Computed values

Ni9Sn (P-3m1) by r2SCAN meta-GGA -> G 85 GPa, E-modulus 223 GPa
Bi3O2SeSCl (#107) by r2SCAN+rVV10 -> density 7.82 g/cc, signed distance to the hull of all other phases (positive above) 13 meV atom⁻¹, cohesive energy (E_coh) 3.59 eV per atom
V3Co2Si (#227) by r2SCAN meta-GGA -> density 6.79 g/cc, signed distance to the hull of all other phases (positive above) 80 meV atom⁻¹, cohesive energy (E_coh) 4.99 eV per atom, DOS at the Fermi level 0.81 per eV per atom
LaTh3Cr8Si8 (P4/mmm) by r2SCAN meta-GGA -> G 78 GPa, E-modulus 190 GPa